## monoclinic Ba4O3(O2) (space group Pm)
r²SCAN, of the electrons alone, at long wavelengths results
refractive index: 1.947
birefringence: 0.064

## monoclinic Ca5Si2N6 (space group C2/m)
r²SCAN, of the electrons alone, at long wavelengths results
refractive index: 2.186
birefringence: 0.052

## tetragonal Lu(BF4)F2 (space group P-4m2)
r²SCAN, of the electrons alone, at long wavelengths results
refractive index: 1.396
birefringence: 0.017

## BiSbSe2S (space group P3m1)
r²SCAN, of the electrons alone, at long wavelengths results
refractive index: 3.816
birefringence: 1.256

## Ca4GeN4 (space group P21/c)
r²SCAN, of the electrons alone, at long wavelengths results
refractive index: 2.341
birefringence: 0.078

## Cd(HCO2)(OH) (space group Pmn21)
r²SCAN, of the electrons alone, at long wavelengths results
refractive index: 1.712
birefringence: 0.145

## orthorhombic KNbTeO6 (space group Pnma)
r²SCAN, of the electrons alone, at long wavelengths results
refractive index: 1.982
birefringence: 0.183

## monoclinic NaAu(SO4)2 (space group P2_1/c)
r²SCAN, of the electrons alone, at long wavelengths results
refractive index: 1.772
birefringence: 0.473